## Ni/Si-terminated NiSi(010) with F in a subsurface interstitial position, axes b < a < c, F adlayer of 5.2 atoms/nm² (3 per cell), minimum-energy site ≤ 2.15 Å deep for the most weakly bound atom, with the rest left on the surface
BEEF-vdW on rescaled rev-vdW-DF2 geometries results
remark: the same calculation in rev-vdW-DF2 missed its lab check on pure metals; a host atom moved far off its site; metastable, as a structure with a displaced host atom lies lower
ΔE vs. F(ads): 3.81 eV

## Si/Ti-terminated TiSi(210) with F in a subsurface interstitial position, axes b < c < a, the most weakly bound atom of an adsorbed layer of 10.3 F atoms/nm² (10 per cell), with the others left on the surface, most stable site 2.15 to 4.3 Å deep
BEEF-vdW on rescaled rev-vdW-DF2 geometries results
remark: the same calculation in rev-vdW-DF2 missed its lab check on pure metals; reference state: metastable, as a structure with a displaced host atom lies lower
ΔE vs. F(ads): 2.51 eV